First-principles data

At the PBEsol level, UAsSe (space group I4/mmm, no. 139) shows a formation energy of -0.90 eV/atom.
According to r2SCAN-L, HgPtF₆ (space group R-3, no. 148) (remark: doubtful: it includes the strain energy of another functional's geometry) has a formation energy of -1.48 eV/atom.
At the PET-OMat-S (machine-learned potential) level, AgBiS₂ (space group R-3m, no. 166) shows a formation energy of -0.23 eV/atom. Measurements on AgBiS2 (phase not stated) find a formation enthalpy of -118.6 kJ/mol (298 K, EMF).
At the r2SCAN+D3(BJ) level, Sc₄SeSTe₄ (space group Pm, no. 6) shows a formation energy of -1.60 eV/atom.
According to AM05, CaIn₂GeCl₆ (space group R3, no. 146) has a formation energy of -1.34 eV/atom.
According to LDA, Na2LiFeH6 (space group P-3m1) has a formation energy of -0.31 eV/atom.
At the r2SCAN level, As₂SeTe₂ (space group R-3m, no. 166) (remark: doubtful: it includes the strain energy of another functional's geometry) shows a formation energy of -0.04 eV/atom.
At the PBEsol level, Au₂AlGaO₄ (space group R-3m, no. 166) shows a formation energy of -1.57 eV/atom.
At the AM05 level, 1T-PtSe2 (space group P-3m1) (remark: doubtful: it includes the strain energy of another functional's geometry) shows a formation energy of -0.32 eV/atom.
According to rVV10, Ge2Pb3ZnO6 (space group P4mm) has a formation energy of -1.17 eV/atom.
At the r2SCAN level, BaSrCuAsO (space group Cm, no. 8) shows a formation energy of -1.60 eV/atom.
According to PET-OMAD-S (machine-learned potential), Ti₃Au₃Zn₃Al₂Ga (space group P-1, no. 2) (P-1 order with 44% unlike pairs) has a formation energy of -0.40 eV/atom.